First-principles data

According to HSE06 hybrid DFT, ScInN2 in R-3m has a calculated energy gap of 3.06 eV.

At the DFT (PBEsol) level, hexagonal Ru<sub>3</sub>Mo in P6<sub>3</sub>/mmc shows a DOS near E<sub>F</sub> (about ±0.4 eV) of 0.924 states/eV per atom.

At the DFT (PBE) level, a hafnium dopant on an yttrium site (HfY) in cubic YB<sub>6</sub> in Pm-3m (on 1 of 8 sublattice sites) shows a DOS near E<sub>F</sub> (about ±0.4 eV) of 0.124 states/eV per atom.

According to DFT (PBE), matlockite-type BaFI(100) surface in P4/nmm (t<sub>film</sub> = 11.5 Å) has a surface energy γ of 0.36 J/m².

According to DFT (PBEsol), a free-standing 2D crystal of monoclinic ordered W<sub>0.5</sub>Mo<sub>0.5</sub>Te<sub>2</sub> in C2/m (2-layer) has a calculated energy gap of 0.98 eV.

According to PET-OMat-S (machine-learned potential), a sheet of Sb8Se6TeS5 has an E<sub>f</sub> of -0.23 eV atom⁻¹.

At the DFT (PBEsol) level, a vanadium dopant on a scandium site in rock salt ScN in Fm-3m (on 1 of 16 sublattice sites) shows a ΔE<sub>sub</sub> of 1.94 eV.

At the r2SCAN+rVV10 level, Sn substituting for In in Zr2InC MAX phase in P63/mmc (1 in 8) shows a DOS near E<sub>F</sub> (about ±0.4 eV) of 0.278 states/eV per atom.

At the r2SCAN meta-GGA level, bcc Mo(001) surface (t<sub>film</sub> = 15.8 Å) (remark: doubtful: it includes the strain energy of another functional's geometry) shows a surface energy γ of 3.48 J/m². In the lab, Mo (Im-3m) shows a mean surface energy of 1.96 J/m² (solid at melting point).

At the DFT (PBEsol) level, an antimony dopant on a zinc site (SbZn) in rock salt ZnO (on 1 of 27 sublattice sites) (remark: doubtful: it includes the strain energy of another functional's geometry) shows a ΔE<sub>sub</sub> of 2.94 eV.

At the DFT (PBE) level, Pb substituting for Bi in a sheet of GeBi2Te4 (under +1% of biaxial strain in its plane, 1 in 8) (remark: doubtful: the k-mesh, or the interpolation on it, may be too coarse) shows a WF of 4.46 eV.

According to DFT (PBEsol), α-GeTe(11-20) surface (t<sub>film</sub> = 8.3 Å) has a valence band maximum below the vacuum level of 4.61 eV.